r2SCAN+rVV10 run on tetragonal niobium phosphide (001) deposited on cubic copper niobium sulfide (100) finished: interface dipole Δ = -0.64 eV
r2SCAN+rVV10 run on tetragonal lanthanum copper oxysulfide (001) deposited on cubic ScPtSb (100) finished: interface dipole Δ = 0.52 eV
r2SCAN+rVV10 run on cubic MgAu (100) deposited on trigonal germanium dioxide (101̄1) finished: interface dipole Δ = -0.84 eV
r2SCAN+rVV10 run on I4mm BaSrTi2O6(100) [perovskite (110)] on Ia-3 Gd2O3(110) finished: interface dipole Δ = 1.32 eV
r2SCAN+rVV10 run on F-43m InSb(111)A on R-3m Sr3V2O8(0001) finished: interface dipole Δ = 2.33 eV
r2SCAN+rVV10 run on tetragonal tungsten disilicide (001) deposited on silica (110) (I4̄2d) finished: interface dipole Δ = -0.50 eV
r2SCAN+rVV10 run on rhombohedral nickel(II) sulfide (101̄1) deposited on rhombohedral manganese titanate (011̄2) finished: interface dipole Δ = 1.05 eV
r2SCAN+rVV10 run on face-centered cubic gold (110) deposited on cubic YAG (110) finished: interface dipole Δ = 0.34 eV
r2SCAN+rVV10 run on germanium monohydride/hafnium diselenide van der Waals heterostructure (remark: unreliable, as it has next to no gap) finished: interface dipole Δ = -0.047 eV
r2SCAN+rVV10 run on I-42d ZnSnP2(100) on I-42d ZnSiAs2(100), fit 3 finished: interface dipole Δ = -0.91 eV
r2SCAN+rVV10 run on tetragonal bismuth oxyselenide (112) deposited on monoclinic Ag₂ZnSiO₄ (010) finished: interface dipole Δ = -0.84 eV
r2SCAN+rVV10 run on P42/mnm V8N(100) on Pnma LaAsTe(001) finished: interface dipole Δ = 0.29 eV
r2SCAN+rVV10 run on bismuth oxyiodide/gallium germanium telluride van der Waals heterostructure finished: interface dipole Δ = -0.015 eV
r2SCAN+rVV10 run on lead iodide/BiClTe van der Waals heterostructure finished: interface dipole Δ = -0.045 eV
r2SCAN+rVV10 run on Bi2Te2Se on WSe2 finished: interface dipole Δ = 0.036 eV
r2SCAN+rVV10 run on bismuth triiodide/indium monoselenide van der Waals heterostructure finished: interface dipole Δ = -0.047 eV